Computed values

H1 I2 K1 [R-3m]; HSE06+BSE; binding energy of the lowest direct exciton 1.215 eV; energy of the lowest bright exciton 3.676 eV; refractive index at 589 nm with excitons 1.999
Al2 Mg1 P2 [P63/mmc]; MS1; theoretical band gap 0.20 eV
C12H4N2Se2 [P-1]; r2SCAN+D3(BJ) (remark: doubtful); hole mass (harmonic mean over directions) 2.995 m_e
Mn1 Nb1 Ta1 [Imma]; PBEsol; energy of formation -0.02 eV/atom